First-principles data

r2SCAN predicts that La5NiZn2 (Pbam) has an imaginary part of the interband dielectric function at 0.5 eV of 69, an imaginary part of the interband dielectric function at 0.75 eV of 51, an imaginary part of the interband dielectric function at 1 eV of 45, an imaginary part of the interband dielectric function at 1.25 eV of 38, an imaginary part of the interband dielectric function at 1.5 eV of 30 and an imaginary part of the interband dielectric function at 2 eV of 21.
r2SCAN predicts that Ti3FeRu4 (P4/mmm) has an imaginary part of the interband dielectric function at 3 eV of 32 and an imaginary part of the interband dielectric function at 5 eV of 12.
r2SCAN predicts that EuPdCuP2 (I-4m2) has an imaginary part of the interband dielectric function at 0.5 eV of 18, an imaginary part of the interband dielectric function at 0.75 eV of 34, an imaginary part of the interband dielectric function at 1 eV of 21, an imaginary part of the interband dielectric function at 1.25 eV of 15, an imaginary part of the interband dielectric function at 1.5 eV of 17 and an imaginary part of the interband dielectric function at 2 eV of 14.
r2SCAN gives Cu6Zn5Al (Cmmm) an imaginary part of the interband dielectric function at 3 eV of 15 and an imaginary part of the interband dielectric function at 5 eV of 4.9.